First-principles data

crystal & space group & method & remark & result & experiment \\
\hline
Li2ZrBr5Cl & Cc & r2SCAN meta-GGA & - & calculated band gap 3.2 eV & - \\
PtGeI6 & R-3 & rev-vdW-DF2 & - & density 5.58 g/cm³ & - \\
CsBe2(BO3)F2 & R32 & r2SCAN meta-GGA & - & formation energy -3.0 eV/atom & - \\
Ti2VMoC4 & I4/mmm & r2SCAN meta-GGA & - & density 6.14 g/cm³; cohesive energy 6.89 eV/atom; states at Fermi level 0.43 per eV per atom & - \\
NaAcO2 & R-3m & r2SCAN meta-GGA & - & formation energy -2.7 eV/atom & - \\
NbW8Cr & R3m & r2SCAN meta-GGA & - & shear modulus 141 GPa; Young's modulus 365 GPa & - \\
HfWN3 & Cmcm & r2SCAN meta-GGA & - & formation energy -1.1 eV/atom & - \\
SiH4 & I-42m & r2SCAN+D4 & - & density 0.82 g/cm³ & - \\
RbCrCl4 & P4/mmm & r2SCAN+U & - & largest atomic moment 2.72 μB; magnetisation 0.00 T; lead of parallel spins over the best other order -39 meV per magnetic atom & - \\
LiNd & Pm-3m & r2SCAN meta-GGA & - & density 4.42 g/cm³; states at Fermi level 1.075 per eV per atom & - \\
Rb2TcNCl5 & Pnma & r2SCAN+rVV10 & - & density 3.30 g/cm³; energy above competing phases 127 meV/atom; cohesive energy 3.64 eV/atom & - \\
Sr2IrPtSn2 & Pmc21 & r2SCAN meta-GGA & - & density 9.21 g/cm³; energy above competing phases 24 meV/atom; cohesive energy 4.56 eV/atom; states at Fermi level 0.49 per eV per atom & - \\
Tl2AuNbO4 & Amm2 & DD-r2SCANH with spin-orbit coupling & - & excess of the least direct gap over the band gap by DD-r2SCANH 0.01 eV & - \\
FeCoAl2 & I4/mmm & r2SCAN meta-GGA & - & density 5.88 g/cm³; cohesive energy 4.51 eV/atom; states at Fermi level 0.22 per eV per atom & - \\
Ba2Be3O5 & P321 & r2SCAN meta-GGA & - & energy above competing phases 15 meV/atom & - \\
Ag3AsS3 & R3c & r2SCAN meta-GGA & - & density 5.41 g/cm³; energy above competing phases -6 meV/atom; cohesive energy 3.07 eV/atom & density = 5.57 g/cm³ (proustite) \\
B2O3 & I213 & DFT (PBE) & - & density 1.41 g/cm³; cohesive energy 6.74 eV/atom & B2O3 (amorphous): density = 1.85 g/cm³ (annealed glass); B2O3 (phase not stated): cohesive energy = 6.18 eV per atom \\
Na3Ni2AlO6 & C2 & r2SCAN+U & - & net magnetic moment 0.0 μB/atom & - \\
SrTiF6 & R-3m & HSE06 hybrid DFT & - & calculated least direct gap 6.82 eV; density 3.92 g/cm³ & - \\
Fe2CrCl6 & Pnnm & a study of an altermagnet's splitting in HSE06 (with r2SCAN+U's k-mesh correction) & from a coarse k-mesh & mean altermagnetic splitting in HSE06 0.060 eV & - \\
CuAl2Se3Br & Cm & r2SCAN+rVV10 & - & volume 24 Å³/atom & - \\
NaNO & C2/m & HSE06 hybrid DFT & - & formation energy -0.7 eV/atom & - \\
RhTeBr & P3m1 & r2SCAN+rVV10 & - & net magnetic moment 0.0 μB/atom & - \\
NaOH·2H2O & P4mm & PET-MAD, harmonic (on a structure that the potential relaxed and DFT didn't) & - & lowest optical phonon at Γ (negative if imaginary) by a learned potential 130 cm⁻¹; highest phonon at Γ without the LO shift by a learned potential 3870 cm⁻¹; lowest phonon among the waves that double the cell (negative if imaginary) by a learned potential -60 cm⁻¹; most imaginary phonon (negative, or 0 if there is none) by a learned potential -60 cm⁻¹; top of the phonon spectrum by a learned potential 3881 cm⁻¹ & - \\
RbNb(BO3)2 & R-3m & r2SCAN meta-GGA & - & bulk modulus 67 GPa & - \\
NaSr4As2Te & I4/mcm & DFT (PBE) & - & density 4.03 g/cm³; cohesive energy 3.03 eV/atom; states at Fermi level 0.11 per eV per atom & - \\
Fe2O2(OH)Cl & Pmn21 & r2SCAN+U+rVV10 & - & density 3.61 g/cm³ & - \\
Tl2Cu2HfO4 & C2/m & r2SCAN+rVV10 & - & volume 16 Å³/atom & - \\
Pr2NiCoO6 & R-3 & r2SCAN meta-GGA & 4f moments left out & largest atomic moment 1.44 μB; magnetisation 0.31 T; lead of parallel spins over the best other order 40 meV per magnetic atom & - \\
TiCrAs2 & P-3m1 & r2SCAN meta-GGA & - & net magnetic moment 0.0 μB/atom & - \\
Mg2NiH4 & C2/c & r2SCAN meta-GGA & - & calculated band gap 1.9 eV & band gap = 1.68 eV (low-temperature monoclinic, powder, resistivity and reflection) \\
MgSn2F6 & P21/c & HSE06 hybrid DFT & - & calculated band gap 5.0 eV & - \\